rubidium superoxide (010) surface (C2/c), 9.0 Å film by r²SCAN → surface formation energy 0.28 J/m²
Ca<sub>3</sub>CuIn<sub>3</sub>Si<sub>2</sub> (P31m), O<sub>i</sub><sup>×</sup> defect, 27-atom cell, from the pure elements by OFR2 (remark: doubtful: it includes the strain energy of another functional's geometry) → E<sub>form</sub> -3.49 eV